DFT results

PET-OMAD-S (machine-learned potential) gives Ga3BNP3 [Amm2] a Hill-averaged shear modulus GH of 68.66 GPa, an aggregate Young's modulus Y (VRH) of 170.9 GPa, a ν_VRH of 0.244, a Vickers hardness (empirical model) of 10.37 GPa, a longitudinal acoustic velocity (polycrystalline average) of 6.800 km/s and a transverse wave speed cT in a polycrystalline solid of 3.955 km/s.

BEEF-vdW gives CsK3AuCl3 [Pm-3m] a Hill-averaged shear modulus GH of 7.01 GPa, an aggregate Young's modulus Y (VRH) of 17.91 GPa, an elastic modulus C11 of 31.00 GPa, an elastic modulus C12 of 4.65 GPa, an elastic modulus C44 of 4.47 GPa and a highest zone-center phonon frequency of the computed cell of 143.9 1/cm.

PBEsol predicts that FrKBrCl [P2/m] has a Hill-averaged shear modulus GH of 6.85 GPa, an aggregate Young's modulus Y (VRH) of 17.71 GPa, a highest zone-center phonon frequency of the computed cell of 132.4 1/cm, a mixing enthalpy with respect to R-3m FrKCl2 and R-3m FrKBr2 of 8.041 meV per atom, a ν_VRH of 0.292 and a longitudinal acoustic velocity (polycrystalline average) of 2.421 km/s.

MACE-MPA-0 (machine-learned potential) gives BaMnGa2Ge [P4/mmm] a Hill-averaged shear modulus GH of 29.91 GPa, an aggregate Young's modulus Y (VRH) of 76.06 GPa, an elastic modulus C11 of 152.4 GPa, an elastic modulus C12 of 16.14 GPa, an elastic modulus C13 of 7.43 GPa and an elastic modulus C33 of 133.9 GPa.

EAM (force field) predicts that Ti6W3NiPd2 [Immm] has a Hill-averaged shear modulus GH of 52.35 GPa, an aggregate Young's modulus Y (VRH) of 142.9 GPa, a highest zone-center phonon frequency of the computed cell of 263.6 1/cm, a mixing enthalpy with respect to Fm-3m Ti2WNi and Fm-3m Ti2WPd of 0.796 meV per atom, a ν_VRH of 0.365 and a longitudinal acoustic velocity (polycrystalline average) of 5.156 km/s.

PET-OMat-S (machine-learned potential) gives W4Nb3 [I4/mmm] a Hill-averaged shear modulus GH of 71.89 GPa, an aggregate Young's modulus Y (VRH) of 195.7 GPa, an elastic modulus C11 of 364.4 GPa, an elastic modulus C12 of 173.8 GPa, an elastic modulus C13 of 170.4 GPa and an elastic modulus C33 of 358.1 GPa.

MACE-MPA-0 (machine-learned potential) predicts that Al2InBNP3 [Cm] has a Hill-averaged shear modulus GH of 32.69 GPa, an aggregate Young's modulus Y (VRH) of 85.69 GPa, a highest zone-center phonon frequency of the computed cell of 644.1 1/cm, a mixing enthalpy with respect to Cm Al3BNP3 and Cm In3BNP3 of -28.46 meV per atom, a ν_VRH of 0.311 and a longitudinal acoustic velocity (polycrystalline average) of 5.852 km/s.

N12 gives CsK2F3 [P-3m1] a Hill-averaged shear modulus GH of 14.91 GPa, an aggregate Young's modulus Y (VRH) of 37.97 GPa, an elastic modulus C11 of 46.40 GPa, an elastic modulus C12 of 17.52 GPa and an elastic modulus C13 of 19.58 GPa.